Computed values

According to MACE-MPA-0 (machine-learned potential), CaSnNb2O8 (I-4m2) has a V/N of 14.2 Å³ per atom. According to PBEsol, V2In2C (P63/mmc) has a density of states within about 0.2 eV of the Fermi energy of 0.604 states/eV per atom. According to PBEsol, CaPb2Te3 (Immm) (in the CaSn2Te3 lattice) has a transverse elastic wave velocity in the polycrystal of 1.897 km s⁻¹ and a θD from elastic constants of 199.5 K. At the PET-OMat-S (machine-learned potential) level, Al4B2N4AsP (Cm) shows a V/N of 11.6 Å³ per atom.